DFT results

amorphous HfO2 on amorphous Al2O3, Al atom (bonded to 4 O at 1.75 to 1.80 Å; 1.6 Å from the defect's centre; 0.9 Å into the amorphous Al2O3 from the interface) at an O vacancy (charge +2; 1.0 Å into the amorphous Al2O3 from the interface) in a stack
functional: HSE06 ΔSCF
remark: atoms' shifts narrowly missed their lab check; one small model of the interface; includes a wider rearrangement of the stack; the frozen core made Al's shifts 12% off in test molecules
core-level Al 2p binding-energy shift (relative to the mean line inside the amorphous Al2O3 without the defect): 0.58 eV

Hf-substituted rutile TiO₂ (1 Hf_Ti per 8-f.u. cell), (110) film clamped to the lattice of IrO2, space group Imm2, the ideal rutile cell's axes a ≤ b
functional: DFT (PBEsol)
remark: the same calculation in PBEsol on the r2SCAN+rVV10 structure missed its lab check; functionals give different space groups; for one orientation of the dopants
optical permittivity along a: 7.06
optical permittivity along b: 7.06
optical permittivity along c: 7.36